| crystal | space group | case | method | HSE06 independent-particle refractive index in the long-wavelength limit | long-wavelength birefringence in the independent-particle approximation with HSE06 bands |
|---|---|---|---|---|---|
| Ti₃Y₂O₇S₂ | Cmc2₁ | wavelength: 500 | HSE06 with independent particles, at long wavelengths | 2.23 | 0.074 |
| Ti₃Lu₂O₇S₂ | P2₁/m | wavelength: 420 | HSE06 with independent particles, at long wavelengths | 2.17 | 0.034 |
| TlGeAsO₆ | P3̄1c | wavelength: 589 | HSE06 with independent particles, at long wavelengths | 2.01 | 0.002 |